According to HSEsol, a (11-20)-oriented ScTlGeCl6 surface (space group #149) (thickness t = 13.4 Å) has a conduction band minimum below the vacuum level of 3.00 eV.
At the r²SCAN+rVV10 level, a (001)-oriented perovskite calcium ruthenium trioxide surface (thickness t = 10.6 Å) shows a magnetic moment per atom of 0.40 μ_B/atom.
According to DD-r²SCANH, Mg3VO4 (space group Pm-3m) has a theoretical largest eigenvalue gap in the neighborhood of the Fermi level of 3.676 eV, a theoretical HOMO-LUMO energy gap ΔEHL of 3.676 eV and a maximum local spin moment of 2.626 μB.
At the rVV10 level, CoSeBr (space group C2/m) shows a formation energy of -0.46 eV per atom.
According to r²SCAN, a neutral Ru vacancy in Nb3Ru (space group P4/mmm) (32-atom cell) has a density of states within about 0.4 eV of the Fermi energy of 0.674 states/eV per atom.
According to HSE06, the (010) surface of Ca2Pt2In (space group C2/c) (11.3 Å film) (remark: doubtful: it includes the strain energy of another functional's geometry) has a surface formation energy of 0.93 J/m².
At the r²SCAN+rVV10 level, Fe4Pt3Pd2 (space group C2/m) shows a magnetic moment per atom of 1.62 μ_B/atom.
According to HSE06, a (010)-oriented V5Ni surface (space group #65) (thickness t = 6.0 Å) has a density of states within about 0.2 eV of the Fermi energy of 1.193 states/eV per atom.